Simulation summary

* monoclinic Y$_2$Ge$_3$ (No. 12): WC D(E) averaged from about 0.4 eV below to about 0.4 eV above E$_F$ 0.386 states/eV per atom